Simulation summary

When the cobalt adatom on graphene is calculated with transition-state theory on r2SCAN+rVV10 (remark: this method missed its lab check on barriers; functionals disagree on its spin; only a scale, as the barrier is under 3 kT), the rate constant k_hop(25 °C) per path, easiest direction is 2.6e+11 s⁻¹, the rate constant k_hop(100 °C) per path, easiest direction is 4.5e+11 s⁻¹, the rate constant k_hop(250 °C) per path, easiest direction is 8.4e+11 s⁻¹ and the rate constant k_hop(400 °C) per path, easiest direction is 1.2e+12 s⁻¹.

When the intrinsic fault in the (111) stacking of a random fcc Ag₀.₉₁₇Sn₀.₀₈₃ alloy (without segregation) is calculated with r²SCAN (remark: this method missed its lab check), the fault energy per unit area is 1.9 mJ/m².

We ran r2SCAN+rVV10//rev-vdW-DF2 on the NH₃ adsorbate layer on the mixed Mo–N termination of β-Mo₂N(001) (1.08 nm² cell) (remark: not checked against measurements; at best metastable in rev-vdW-DF2) and found that its mean adsorption energy (per adsorbate, negative for favorable adsorption) at a surface density of 9.3 nm⁻² is -0.85 eV.

When the reaction Ru(MeCp)2(g) + 12 O2(g) → Ru(s) + 12 CO2(g) + 7 H2(g) is calculated with rev-vdW-DF2 (remark: this method missed its lab check, putting depositions too far uphill), the reaction energy (electronic) is -47.28 eV, the ΔG_rxn (200 °C, each gas at 1 bar) is -51.32 eV, the ΔG_rxn (300 °C, each gas at 1 bar) is -51.98 eV and the ΔG_rxn (400 °C, each gas at 1 bar) is -52.66 eV.